First-principles data

LaY2Ge4 in Immm / r2SCAN / mean energy for a set of vacant lattice sites: 0.81 eV
InSnO2 in R-3m / r2SCAN+rVV10 (remark: with most of the surface rearranged) / equilibrium crystal shape (ECS) elongation: 1.03 / equilibrium crystal shape (ECS) flatness: 1 / largest {hkl} Wulff area fraction: 66 % / surface energy weighted by Wulff facet area fractions: 0.758 J m⁻² / formation energy E_f of 5 nm NPs: -1.364 eV atom⁻¹ / ECS sphericity: 0.90
Tb16PdP15 in Im-3m / r2SCAN (remark: 4f levels left out) / theoretical VBM–CBM gap: 0.0 eV
Y2HfO5 in Cmcm / HSE06 / theoretical VBM–CBM gap: 5.8 eV
HfSe3 (hafnium triselenide) in P21/m / r2SCAN+rVV10 / energy to create one selenium vacancy on a crystal facet: 0.38 eV
Cu2CdGeS4 (copper cadmium germanium sulfide) in I-42m / r2SCAN+rVV10 / net spin moment: 0.0 μB per atom
K8Li8Pb7SiF48 in P312 / PBE0 / net spin moment: 0.0 μB per atom
Sc8ZrN6 in C2/m / r2SCAN / density ρ: 4.21 g/cm3 / energy above the convex hull of competing phases: 56 meV/atom / atomisation energy per atom: 6.15 eV atom⁻¹ / electronic density of states at the Fermi level N(EF): 0.48 per eV per atom
Bi4Nb2O11 in P-1 / r2SCAN / density ρ: 8.02 g/cm3 / energy above the convex hull of competing phases: -2 meV/atom / atomisation energy per atom: 5.14 eV atom⁻¹
Ti3Os2 in P4/mmm / r2SCAN / K0: 206 GPa
Mg3MnO4 in Cmmm / r2SCAN+U / largest atomic magnetic moment: 4.22 μ_B / volume magnetization μ0M: 0.00 T / energy of the lowest non-ferromagnetic order relative to the ferromagnetic state: -27 meV per magnetic atom
K2PdC2 in P-3m1 / r2SCAN / net spin moment: 0.0 μB per atom
Ba4Rh in Cmmm / r2SCAN+rVV10 / modulus of rigidity: 5 GPa / modulus of elasticity: 13 GPa
Cd(NO3)(OH)·H2O in Pbca, (010)-oriented surface / band alignment (HSE06, as a correction to r2SCAN+rVV10) / lower of the electron and hole barriers from rutile TiO2 at the HSE06 level: 0.26 eV / VBO relative to rutile TiO2 (HSE06, positive for a VBM below that of the rutile): 0.26 eV / HSE06 conduction band offset at the most stable surface relative to rutile TiO2: 1.64 eV
Hf2Pt3 in I4/mmm / r2SCAN / formation energy from the elements: -1.2 eV atom⁻¹
Rb2CdSiSe4 in I-42m / r2SCAN / modulus of rigidity: 12 GPa / modulus of elasticity: 31 GPa
CaMn8O16 in Pc / r2SCAN+U / volume: 11 A^3/atom
MnPd14Sb in P4/mmm / r2SCAN / density ρ: 11.38 g/cm3 / energy above the convex hull of competing phases: 11 meV/atom / atomisation energy per atom: 4.16 eV atom⁻¹ / electronic density of states at the Fermi level N(EF): 1.01 per eV per atom
Mg4AuTi5O16 in P1 / r2SCAN / density ρ: 4.53 g/cm3 / energy above the convex hull of competing phases: 97 meV/atom / atomisation energy per atom: 5.84 eV atom⁻¹
Sr16Co7ScNb8O48 in Fm-3m, (111)-oriented surface, no spin / r2SCAN / surface energy γ: 1.7 J m⁻²
Ba2Pd5Ge4 in Cmce, interstitial H / r2SCAN / single-atom hydrogen binding energy in the host: -0.26 eV / ΔV_rel(H_i): 2.1 Å^3 / H-induced change in net cell magnetic moment (one atom added): 0.00 μ_B
NpSe3 in P21/m / r2SCAN+rVV10 (remark: the magnetic order is undecided) / largest atomic magnetic moment: 3.07 μ_B / volume magnetization μ0M: 0.00 T / abs(P(EF)): 0.00 % / energy of the lowest non-ferromagnetic order relative to the ferromagnetic state: -1 meV per magnetic atom
Bi3Se2Br in Cmmm, (151) surface / r2SCAN+rVV10 (remark: perhaps lowered by a distortion) / surface energy γ: 0.2 J m⁻²
hexagonal Sb2Te in P-3m1 / r2SCAN+rVV10 / K0: 35 GPa